First-principles data

| compound | symmetry | theory | change in cohesive energy on going from DFT to diffusion QMC [eV per atom] |
|---|---|---|---|
| orthorhombic SiNF | No. 31 | diffusion Monte Carlo on cohesion (with LDA's fixed nodes, against r2SCAN+rVV10) | -0.06 |